* amorphous HfO2 with 6.7 OH/nm², reaction O-H* + Hf(NO3)4 → O-Hf(NO3)3* + HNO3 at a full inhibitor layer of butanethiol (bound by BuSH + OH* → C4H9S* + H2O; 3.3 per nm²), less one molecule per cell,, 1.19 nm² cell, gas at 10 Pa: transition-state theory on rev-vdW-DF2//r²SCAN+rVV10 (remark: not checked against measurements; a higher saddle may lie on the way; an unconfirmed saddle; one patch of a glass that a learned potential made; with estimated vibrations) Arrhenius activation energy for reaction from the adsorbed state (250 °C) 0.46 eV, base-10 logarithm of the unimolecular rate constant from the adsorbed state in s⁻¹ at 250 °C 8.7, decadic logarithm of the reaction probability per incident molecule at 250 °C 0.0
* clean W(110), reaction Mo(CO)6 → Mo(CO)5* + CO* at a full inhibitor layer of (dimethylamino)dimethyl(octyl)silane (bound by SiMe2(nOct)(NMe2) → SiC11H26N* + CH3*; 1.3 per nm²), 1.48 nm² cell, gas at 10 Pa: transition-state theory on r²SCAN+rVV10 (remark: not checked against measurements; from a constrained structure, not a true saddle; the inhibitors move aside, over an unknown barrier; the rate leaves out the wait in a deeper state, so may be far too fast; the top may be a constrained point on the way into the layer; with estimated vibrations) Arrhenius activation energy for reaction from the adsorbed state (250 °C) 0.57 eV, log10 of the prefactor of the reaction from the adsorbed state in s⁻¹ at 250 °C 12.1, base-10 logarithm of the unimolecular rate constant from the adsorbed state in s⁻¹ at 250 °C 6.6, log10 of the back-reaction rate constant in s⁻¹ at 250 °C -20.0, decadic logarithm of the reaction probability per incident molecule at 250 °C -4.5
* amorphous SiO2 with 4.1 OH/nm², reaction C2F3O2* + H2O → CF3COOH + OH* at a full inhibitor layer of CF3COOH (bound by CF3COOH + OH* → C2O2F3* + H2O; 3.4 per nm²), 1.45 nm² cell, gas at 10 Pa: transition-state theory on rev-vdW-DF2//r²SCAN+rVV10 (remark: r2SCAN+rVV10 missed its lab check on layers' densities and losses; an unconfirmed saddle; one patch of a glass that a learned potential made; the slab has a lower form; with estimated vibrations) Arrhenius activation energy for reaction from the adsorbed state (250 °C) 0.79 eV, base-10 logarithm of the unimolecular rate constant from the adsorbed state in s⁻¹ at 250 °C 7.1, log10 of the back-reaction rate constant in s⁻¹ at 250 °C 8.3, decadic logarithm of the reaction probability per incident molecule at 250 °C -4.5
* clean TiN(100) surface, reaction [C6H9]* + RuO4 → [C6H9]O2RuO2* at a full inhibitor layer of 1-hexyne (bound by BuCCH → C6H9* + ½ H2; 5.6 per nm²), 1.78 nm² cell, gas at 10 Pa: transition-state theory on rev-vdW-DF2//r²SCAN+rVV10 (remark: not checked against measurements; from a constrained structure, not a true saddle; its electronic state is in doubt; other bonds change too; the adsorbed precursor is ionized, so this holds only at about one per cell; the rate leaves out the wait in a deeper state, so may be far too fast; the top may be a constrained point on the way into the layer; with estimated vibrations) Arrhenius activation energy for reaction from the adsorbed state (250 °C) 0.40 eV, base-10 logarithm of the unimolecular rate constant from the adsorbed state in s⁻¹ at 250 °C 8.2
* clean Cu(111), reaction Ru(EtCp)(dmpd) → C14H19Ru* + H* (by C-H scission; Ru(EtCp)(dmpd) = (2,4-dimethylpentadienyl)(ethylcyclopentadienyl)ruthenium) at a full inhibitor layer of aniline (bound by aniline → C6H6N* + ½ H2; 5.4 per nm²), less one molecule per cell,, 1.48 nm² cell, gas at 10 Pa: transition-state theory on optB88-vdW//r²SCAN+rVV10 (remark: not checked against measurements; a structure isn't fully relaxed; a surface atom is drawn up, over an unknown barrier; from a constrained structure, not a true saddle; with estimated vibrations) Arrhenius activation energy for reaction from the adsorbed state (250 °C) 2.89 eV, base-10 logarithm of the unimolecular rate constant from the adsorbed state in s⁻¹ at 250 °C -13.8, decadic logarithm of the reaction probability per incident molecule at 250 °C -25.9